Simulation summary

DFT-r2SCAN gives ReCo3P2 (Pmn21) a net spin moment of 0.00 Bohr magnetons per atom. r²SCAN+rVV10 gives NaLa2RuO6 (P21/c) a net spin moment of 0.00 Bohr magnetons per atom. DFT-HSE06 gives LiYS2 (P4/mmm) a net spin moment of 0.00 Bohr magnetons per atom. DFT-r2SCAN predicts that Li3Ca2Ni3N3 (P-62m) (remark: the magnetic order is undecided) has a net spin moment of 0.14 Bohr magnetons per atom.